Computed values

compound; system; theory; remark; most stable defect charge state with the Fermi energy at the amorphous In3GaZn2O8 valence-band edge [e]; stable charge q with the Fermi energy at the amorphous In3GaZn2O8 conduction-band edge [e]
O vacancy near the amorphous Al2O3/amorphous In3GaZn2O8 interface; 4-coordinated site (all In) in amorphous In3GaZn2O8, 6.7 Å away from interface 2; TASK; "one site in one model; shallow levels aren't counted; the defect moves or rebonds away from this site; a lower structure may be missing"; 2; 0.00
tungsten substituting for indium near the interface of amorphous HfO2 on amorphous In3GaZn2O8; in the amorphous In3GaZn2O8, 1.3 Å away from interface 1; TASK; "one site in one model; shallow levels aren't counted; includes a wider rearrangement of the stack"; 3; 0.00